Calculated properties

Crystal & Space group & System & Functional & Remark & Work function [eV] \\
\hline
intermetallic Pd$_4$AuIn & C2/m & (100) facet, 12.6 Å thick & DFT-PBEsol & - & 4.7 \\
YAuSi (yttrium gold silicide) & P$\bar{6}$2m & (10$\bar{1}$0) facet, 18.0 Å thick & DFT-r2SCAN & - & 2.9 \\
Nb$_4$AuAlC$_2$ (niobium gold aluminum carbide) & P$\bar{6}$m2 & (11$\bar{2}$0) facet, 6.2 Å thick & DFT-HSE06 & doubtful: the cells may differ in a second way, such as a distortion that only some of them made, so their differences needn't come from the stated change & 3.5 \\
ZrTa$_2$WC$_4$ (zirconium tantalum tungsten carbide) & R3m & (11$\bar{2}$0) facet, 6.3 Å thick & HSE03 & - & 3.9 \\
Fe$_2$Ge (iron germanide) & P$\bar{6}$2m & (10$\bar{1}$0) facet, 22.8 Å thick & DFT-r2SCAN & - & 4.6 \\
MgZrRh & Pnma & (100) surface, 11.1 Å film & DFT-HSE06 & - & 3.6 \\
MgZr2 & - & (10-11) film, about 14 Å thick & WC & - & 3.3 \\
intermetallic Sc$_3$Pd$_7$ & C2/m & (100) facet, 7.0 Å thick & BEEF-vdW & - & 3.8 \\